First-principles data

At the DFT-LDA level, Ir2Rh4Al3Ge3 (Pmmm, orthorhombic) shows a near-Fermi-level density of states (DOS, window half-width ≈ 0.4 eV) of 0.358 states/eV per atom.
According to hybrid DFT (HSE06), Co3Pt2Fe3 (R-3m, rhombohedral) has a volume per atom of 13.3 Å³ per atom.
At the HSE06+D3 level, C5H8O3 (C2/c, monoclinic) shows a calculated band gap of 8.11 eV.
At the DFT (PBEsol) level, Cr6Ni3Pt (Amm2, orthorhombic) (under 8 GPa) shows a volume per atom of 11.0 Å³ per atom.
According to DFT (PBEsol), NaSmSe2 (R-3m, rhombohedral) has a cell length a of 4.207 angstrom, a length of lattice vector c of 20.40 angstrom, a D_calc of 5.279 g/cm3 and an average nearest-neighbor distance ⟨dNN⟩ of 2.932 angstrom. When it is measured, a = 4.202, c = 20.8 Å (α-NaFeO2 type, hexagonal axes).
At the DFT-LDA level, CsNaTlPO4 (I-4, tetragonal) (remark: doubtful: it includes the strain energy of another functional's geometry) shows a formation energy of -2.08 eV/atom.
According to PBE0, InAl3B2N6 (P3m1, trigonal) (under 10 GPa) has a calculated band gap of 2.93 eV.
At the r2SCAN+rVV10 level, Cr2MoCo5 (Cmmm, orthorhombic) shows a near-Fermi-level density of states (DOS, window half-width ≈ 0.2 eV) of 1.109 states/eV per atom.
According to hybrid DFT (HSE06), Cd2Hg3S2Se3 (Cm, monoclinic) (biaxial ε∥ = -3.6%, (100) plane) has a calculated band gap of 0.57 eV.
At the M05 level, MgZn5S6 (C222) shows a calculated direct gap Eg,dir of 4.461 eV and a median optical transition energy of 8.598 eV.
At the SevenNet-0 (machine-learned potential) level, In2AlAs3 (Cm, monoclinic) shows a θD^el of 230.8 K.
At the SCAN+rVV10 level, Co2Cu7 (P-31m, trigonal) (at the lattice parameters of Co2Pt7) shows a near-Fermi-level density of states (DOS, window half-width ≈ 0.2 eV) of 0.696 states/eV per atom, a spin polarization P close to the Fermi level of -59.66 % and a largest atomic spin magnetic moment of 2.106 Bohr magnetons.
According to SevenNet-0 (machine-learned potential), CoPdPt6Ge4 (Pm, monoclinic) (remark: doubtful: it relaxed to a cell whose proportions differ from the given one's by over 8%) has a volume per atom of 15.6 Å³ per atom.
At the DFT-LDA level, Mn2Ti2CSi2 (I4/mmm, tetragonal) (at the lattice parameters of Mn2Zr2CSi2) shows a net magnetic moment μ of 0.31 μB per atom.
According to DFT (r2SCAN), CdSnSi2O7 (C2, monoclinic) has a D_calc of 5.032 g/cm3, an average nearest-neighbor distance ⟨dNN⟩ of 1.716 angstrom, a cell length a of 6.790 angstrom, a b-axis length of 8.519 angstrom, a length of lattice vector c of 4.663 angstrom and an interaxial angle β in the conventional cell of 102.3 °.
At the BEEF-vdW level, RuPd3Pt2Si3 (Amm2, orthorhombic) shows a formation energy of -0.58 eV/atom.
According to rVV10, C12H6Se6 (C2/c, monoclinic) (remark: doubtful) has a harmonic average of the effective mass of holes over crystal directions of 2.754 m_0.
According to PBEsol+SOC, C10H14N4NiO10 (P-1, triclinic) (under 6 GPa) has a largest atomic spin magnetic moment of 1.542 Bohr magnetons and a highest atom-resolved orbital moment mL in absolute value of 0.115 Bohr magnetons.
At the DFT-LDA level, ordered ZnSe0.2Te0.8 (Cm, monoclinic) (+2% strain applied along the [001] axis) shows a harmonic average of the effective mass of holes over crystal directions of 0.186 m_0, a strain energy Es of 2.647 meV per atom and a σ (uniaxial, tension positive) of 1.610 GPa.
At the mBEEF level, PuGe3 (Pm-3m, cubic) (remark: not the ground state) shows a near-Fermi-level density of states (DOS, window half-width ≈ 0.4 eV) of 1.189 states/eV per atom and a largest atomic spin magnetic moment of 5.161 Bohr magnetons.
At the DFT (r2SCAN) level, Na2AgTl3S6 (C2/m, monoclinic) ((001) biaxial strain, ε∥ = +2.25%, ε⊥ = 0) shows a strain energy Es of 8.192 meV per atom and a ⟨σ∥⟩ (tension positive) of 2.537 GPa.
According to DFT (r2SCAN), Ag2B (P63/mmc, hexagonal) has a formation energy of 0.80 eV/atom.
At the hybrid DFT (HSE06) level, Fe3Si (Fm-3m) (+2.4% uniaxial strain along [001], other dimensions held) shows a calculated band gap of 0.00 eV. In experiments on unstrained Fe3Si (Fm-3m), the band gap is 0 eV (metallic, no gap).
According to MS-B86bl, Sr4GaSi3 (Pmm2, orthorhombic) (+1% [001] uniaxial strain, lateral dimensions fixed) has a near-Fermi-level density of states (DOS, window half-width ≈ 0.2 eV) of 0.288 states/eV per atom.